Calculated properties

| crystal | symmetry | method | remark | result |
|---|---|---|---|---|
| pyrite-type rhodium diselenide | - | PBE | - | electronic density of states near the Fermi level (within about 0.4 eV) 0.672 states/eV per atom |
| K2Pt | Fm-3m | PBEsol+SOC | - | calculated minimum vertical band gap 1.086 eV |
| SnKP | P6_3mc | PBEsol+SOC | doubtful | m_e* 0.31 m_e |
| SnCu3 | Pm-3m | PET-OMAD-S (machine-learned potential) | - | aggregate compressional wave velocity V_P 4.138 km/s; transverse sound velocity v_t of the polycrystalline aggregate 1.928 km/s; Debye temperature (elastic) 269.3 K |